Computed values

Within r2SCAN+rVV10, tetragonal GaKSe2 [I4/mcm, no. 140] is found to have a G of 20 GPa and a Young modulus of 49 GPa.
Na18PtV5Cl36 [P-1] was studied in HSE06, where its formation energy equals -1.8 eV per atom.